DFT results

Within PBEsol on HSE06 geometries, an oxygen–silicon divacancy in sinoite (Si<sub>2</sub>N<sub>2</sub>O) (charge -3, spin 1/2, about C1 symmetry, nucleus: N with 3 Si at 1.72 to 1.76 Å, 1.76 Å from the atom with the most spin) is found to have an a<sub>iso</sub>(¹⁴N) of 30.0 MHz, a dipolar hyperfine coupling T of ¹⁴N (A∥ = A<sub>iso</sub> + 2T) of 4.30 MHz, a ¹⁴N quadrupole coupling constant e²qQ/h of -1.95 MHz and a net unpaired spin inside the atomic Voronoi polyhedron of 0.090 electrons.